Calculated properties

CaCoRuGe₂ [I4̄m2, no. 119]; DFT-PBEsol; DOS near E_F (about ±0.2 eV) 0.593 states/eV per atom
Zr₆GaP₂ [P6̄2m, no. 189]; r2SCAN+SOC (remark: doubtful: the average over energy may be far from the value at the Fermi level itself, and can even change the other way); DOS near E_F (about ±0.2 eV) 0.302 states/eV per atom
Ca₂Ir₃As₄ [P4mm, no. 99], uniaxially strained by -1.5% along [001]; DFT-PBEsol; DOS near E_F (about ±0.2 eV) 0.406 states/eV per atom; energy relative to the unstrained structure 1.446 meV per atom; uniaxial normal stress (compression negative) -1.670 GPa
Mg5Cd [Amm2]; DFT-PBEsol (remark: doubtful); DOS near E_F (about ±0.2 eV) 0.344 states/eV per atom
TmCuGe [P63mc], +2.4% uniaxial strain along [11-20]; DFT-PBEsol; DOS near E_F (about ±0.2 eV) 2.830 states/eV per atom; spin polarisation of the electronic states near the Fermi level -85.54 %; max. atomic spin moment m_s 1.453 Bohr magnetons; energy relative to the unstrained structure 4.276 meV per atom; uniaxial normal stress (compression negative) 3.036 GPa
Ni2V2Si3Ge [P4mm]; DFT (r2SCAN); DOS near E_F (about ±0.2 eV) 0.627 states/eV per atom
Mn₃Pd₄In [I4/mmm, no. 139], pressurized to 2 GPa; DFT (r2SCAN) (remark: not the ground state); DOS near E_F (about ±0.2 eV) 0.322 states/eV per atom; spin polarisation of the electronic states near the Fermi level -4.82 %; max. atomic spin moment m_s 4.187 Bohr magnetons
MoIrNi [P2₁/m, no. 11], -1.5% isotropic strain within the (001) plane; hybrid DFT (HSE06); DOS near E_F (about ±0.2 eV) 0.536 states/eV per atom; energy relative to the unstrained structure 8.601 meV per atom; mean in-plane stress σ_∥ (positive = tensile) -6.712 GPa
LuAl₂ [P6/mmm, no. 191]; DFT (r2SCAN); DOS near E_F (about ±0.2 eV) 0.342 states/eV per atom; ⟨v_F⟩ 6.793 10⁵ m/s
Ti2TaRu3 [Cmmm]; vdW-DF3-opt2; DOS near E_F (about ±0.2 eV) 0.687 states/eV per atom
BaSrFe₂O₆ [P4/mmm, no. 123], +2.25% shear deformation between [001] and [100]; DFT-PBEsol; DOS near E_F (about ±0.2 eV) 0.219 states/eV per atom; max. atomic spin moment m_s 2.886 Bohr magnetons; energy relative to the unstrained structure 2.025 meV per atom; σ_shear 2.513 GPa
Ti2WCu6 [P6/mmm]; DFT (r2SCAN); DOS near E_F (about ±0.2 eV) 0.345 states/eV per atom